DFT results

Calculations on Zn<sub>3</sub>Cu<sub>5</sub>O<sub>8</sub> (P4mm) with PBE+D3(BJ) yield a maximum spin magnetic moment on a single atom of 0.132 μB.
With DFT-r2SCAN, we obtain for Sn2Ge5Si (P3m1) (+1.2% shear strain between [0001] and [11-20]) an electronic density of states near the Fermi level (within about 0.2 eV) of 0.074 states/eV per atom, an E<sub>strained</sub> − E<sub>unstrained</sub> of 0.402 meV per atom and a shearing stress of 0.425 GPa.